First-principles data

amorphous indium-gallium oxide (1:1 In:Ga), Ga atom (bonded to 4 O at 1.78 to 1.93 Å), pristine, quenched model 3
functional: HSE06 on r2SCAN geometries
remark: such values missed their lab check; a learned potential made the glass; the sign means little, as η is near 1
⁷¹Ga quadrupolar coupling constant C_Q: -22.5 MHz